We ran r²SCAN on Ruddlesden–Popper bilayer strontium ruthenate (#139) (+2% biaxial strain in the (110) plane) and found that its perpendicular strain ε$_⊥$ along the (110) normal is -1.614 %.